Calculated properties

| compound | theory | remark | H(TS) − ΣH(isolated starting reactants) at 298 K for step 1 of 2 on the singlet path [kJ mol⁻¹] |
|---|---|---|---|
| gas-phase ligand exchange Mo(CH2CHCH2)Cp(CO)2 + Zn(C2H5)2 → Mo(C2H5)Cp(CO)2 + Zn(CH2CHCH2)(C2H5) | PBE0-D3(BJ)//ωB97X-D3(BJ) | not checked against measurements | 119.2 |